| Formula | Symmetry | System | Theory | Remark | Equilibrium activation energy of diffusion by Nb vacancies, from its most stable site (Nb-rich) [eV] | Equilibrium activation energy of diffusion by Nb vacancies, from its most stable site (N-rich) [eV] |
|---|---|---|---|---|---|---|
| Nb4N3 | I4/mmm, #139 | Hf in solid solution, rich limits set by the pure elements or spontaneous vacancies, ignoring other compounds | PBEsol on r²SCAN geometries | the same calculation in r2SCAN missed its lab check | 6.02 | 3.98 |
| NbN | P-6m2, #187 | Sn in solid solution, rich limits set by the pure elements or spontaneous vacancies, ignoring other compounds | r2SCAN | this method missed its lab check | 6.56 | 3.90 |